| crystal | case | method | remark | adsorption energy (negative if bound) [eV] |
|---|---|---|---|---|
| ethanol adsorbed on clean Rh(111) | coverage 1.01 per nm², intact | rev-vdW-DF2 | the same calculation in r2SCAN+rVV10 missed its lab check | -0.75 |
| SiH4 on am-Ta2O5 with a surface OH concentration of 4.7×10¹⁴ cm⁻² | coverage 0.79 per nm², intact | r2SCAN+rVV10 | not checked against measurements; one small patch, and a learned potential made the glass; the surface is metastable, as it has a lower form | -0.38 |